DFT results

rev-vdW-DF2 on r2SCAN+rVV10 geometries run on amorphous SiOCN with 11 at.% H (Si₄₀O₄₀N₁₈C₁₀H₁₄ model), one Kr atom, diffusion bottleneck of a single cell, in an Si7N2O5 ring, centered 1.83 Å from the closest atom of the guest-free glass, closest contact d(Kr–O) = 2.57 Å (remark: not checked against measurements; the glass is a bond-switching model) finished: ETS − E_gas for permeation (TS: highest point of the easiest path through the glass, gas: free-gas reference state) = 3.50 eV, activation energy for diffusion, from the most stable site to the top of the easiest path through the glass = 3.86 eV
r2SCAN on r2SCAN+rVV10 geometries run on amorphous porous organosilicate (SiCOH) with a 2:3 molar ratio of methyl groups to silicon (Si₂₇C₁₈O₄₅H₅₄ structural model), one He atom (remark: not checked against measurements; the glass is a bond-switching model; in some cells the top is approximate, as no saddle converged) finished: permeation energy barrier ΔE_perm (top of the easiest pathway through the glass, with the free gas as zero), median value for 5 cells = 0.00 eV, energy barrier for diffusion along the easiest path through the glass (highest point minus lowest-energy site, median of 5 supercells) = 0.00 eV
r2SCAN on r2SCAN+rVV10 geometries run on a-SiCN:H with 39 at.% H (modeled as Si₃₆N₂₂C₂₈H₅₄), one HF molecule, closest guest–host pair H···N at 1.97 Å, in one cell's bottleneck centred 1.35 Å from the nearest atom of the glass without the guest (remark: not checked against measurements; the glass is a bond-switching model; for the intact gas, which may also react with the glass; what the saddle joins is unconfirmed; the barrier is only a lower bound for its path; a lower path may be missing) finished: ETS − E_gas for permeation (TS: highest point of the easiest path through the glass, gas: free-gas reference state) = 0.61 eV, activation energy for diffusion, from the most stable site to the top of the easiest path through the glass = 1.34 eV
PBE0-D3(BJ) on r2SCAN+rVV10 geometries run on BPSG (Si₂₈B₆P₄O₇₅ model, Si:B:P = 14:3:2), one Ne atom (remark: not checked against measurements; the glass is a bond-switching model; in some cells the top is approximate, as no saddle converged) finished: permeation energy barrier ΔE_perm (top of the easiest pathway through the glass, with the free gas as zero), median value for 5 cells = 0.38 eV, energy barrier for diffusion along the easiest path through the glass (highest point minus lowest-energy site, median of 5 supercells) = 0.46 eV